Task: estimate the r²SCAN+D3(BJ) result for a 2D sheet of SnPtO4 (space group C2/m) (2L).
Answer: electron affinity 5.17 eV

Q: What does HSE06 give for the (100) surface plane of RuAsSe (space group P2_1) (film thickness 11.2 Å)?
A: The computed smallest direct gap is 0.791 eV.

Q: What does PET-OMat-S+D3(BJ) (machine-learned potential) give for a Sn dopant on a Sb site in In2Ga2As3Sb (space group Fmm2) (1 out of 4)?
A: The substitution energy is 0.61 eV.

Q: What does HSE06 give for an As dopant on a Ge site (4-fold site) in La2Au4GaGe3 (space group C222) (1 out of 9)?
A: The density of states within about 0.4 eV of the Fermi level is 0.292 states/eV per atom.